{"formula": "Ti4Cd3", "sg": "I4/mmm", "xc": "PBEsol", "net spin moment [μB/atom]": 0.0}
{"formula": "ZnAlSbTe", "sg": "Pmm2", "xc": "r²SCAN", "net spin moment [μB/atom]": 0.0}
{"formula": "Ti6TlBi", "sg": "Amm2", "xc": "r²SCAN", "net spin moment [μB/atom]": 0.0}
{"formula": "Sr6SnO8", "sg": "Fm-3m", "xc": "r²SCAN", "net spin moment [μB/atom]": 0.0}